Simulation summary

Q: What does vdW-DF3-opt1 give for a substitutional As impurity at the Ge site in NiPdGe [P4/nmm] (substituted fraction x = 1/8)?
A: The energy of substitution is 0.56 eV.

Q: What does PET-OMat-S (machine-learned potential) give for a substitutional Br impurity at the S site (site 1 of 4) in ZnCd5S4Se2 [P1] (substituted fraction x = 1/8)?
A: The energy of substitution is 0.39 eV.

Task: estimate the HSE result for a substitutional Ru impurity at the Y site in YB6 [Pm-3m] (substituted fraction x = 1/8).
Answer: energy of substitution 4.64 eV

Task: estimate the LDA result for Hg substituting for Zn (site 1 of 4) in BeZn7Te8 [Amm2] (1 in 14) (remark: doubtful: it includes the strain energy of another functional's geometry).
Answer: energy of substitution 0.64 eV

Task: estimate the HSE result for a substitutional As impurity at the S site (3-fold site) in SnHfS2Se2 [C2] (substituted fraction x = 1/8) (remark: doubtful: it includes the strain energy of another functional's geometry).
Answer: energy of substitution 1.74 eV

Task: estimate the AM05 result for a substitutional Pd impurity at the Cu site in stannite SnHgCu2Te4 (substituted fraction x = 1/8) (remark: doubtful: it includes the strain energy of another functional's geometry).
Answer: energy of substitution -0.11 eV

Task: estimate the SevenNet-0 (machine-learned potential) result for a substitutional Nb impurity at the S site (site 1 of 2) in Bi2S3O12 [C2/c] (substituted fraction x = 1/6).
Answer: energy of substitution -2.47 eV

Task: estimate the optB88-vdW result for a substitutional Ge impurity at the Sb site in Cu2CaSb2O4Se2 [C2/m] (substituted fraction x = 1/8) (remark: doubtful: it includes the strain energy of another functional's geometry).
Answer: energy of substitution -0.10 eV

Task: estimate the GGA-PBEsol result for a substitutional Y impurity at the Sc site in rock-salt ScS [Fm-3m] (substituted fraction x = 1/27).
Answer: energy of substitution -0.09 eV

Q: What does r²SCAN-L give for a substitutional W impurity at the Ti site (12-fold site) in MnTi6P2 [P31m] (substituted fraction x = 1/18) (remark: doubtful: it includes the strain energy of another functional's geometry)?
A: The energy of substitution is 0.42 eV.

Task: estimate the LDA result for a substitutional Se impurity at the S site (site 1 of 3) in Ga4TeS3 [Cm] (substituted fraction x = 1/12) (remark: doubtful: it includes the strain energy of another functional's geometry).
Answer: energy of substitution 0.31 eV

Q: What does GGA-PBEsol give for a substitutional Ge impurity at the Sb site in Cs3SbTe3 [R3m] (substituted fraction x = 1/4)?
A: The energy of substitution is 0.59 eV.

Q: What does vdW-DF3-opt2 give for a substitutional Cd impurity at the Pd site in CuPd2Sc [P4/mmm] (substituted fraction x = 1/16) (remark: doubtful: it includes the strain energy of another functional's geometry)?
A: The energy of substitution is 2.33 eV.

Task: estimate the r²SCAN+rVV10 result for a substitutional Te impurity at the Hg site in HgCu2SiS4 [Pmn2_1] (substituted fraction x = 1/4).
Answer: energy of substitution 2.15 eV

Q: What does GGA-PBEsol give for a substitutional Se impurity at the S site in LiCNS [Pnma] (substituted fraction x = 1/16) (remark: doubtful: the cell isn't fully relaxed)?
A: The energy of substitution is 0.61 eV.

Q: What does HSE give for a substitutional Pb impurity at the In site (next to 2 As and 2 P) in Ga5In2P6As [P1] (substituted fraction x = 1/4)?
A: The energy of substitution is 1.96 eV.